Simulation summary

Formula, Space group, Case, Functional, Result
BaSrZr2O6, Pmm2, -, DFT-LDA, E_form -3.68 eV per atom
In2AlP2As, P3m1, pressure: 0.5 GPa, PBE+D4, atomic volume 24.6 Å³ per atom
Hf2GeSiO8, C2/m, -, GGA-PBE, atomic volume 10.8 Å³ per atom
ordered Hf0.6Ti0.4N, R-3m, -, SevenNet-0 (machine-learned potential), atomic volume 10.9 Å³ per atom